Q: What does HSE06 give for the point defect Pᵢ in AlAs (remark: the guest may have taken a host atom's site)?
A: The nearest-neighbour P–Al distance, charge state +3 is 2.42 Å.